Simulation summary

Zr diffusion along the coincidence interface of Cu(001) with TiN(001), 13:9 coincidence cell, rotation angle 33.7°, TiN strained by 1.5% and 1.5% by RPBE (remark: the same calculation in r2SCAN missed its lab check; an idealized interface) → Zr–V pair migration energy along [110] (Cu sites) 1.60 eV, Zr–V pair migration energy along [-110] (Cu sites) 1.60 eV